Computed values

Sb/SiGe (110) Schottky contact / DFT (r2SCAN) / interface energy 0.52 J/m²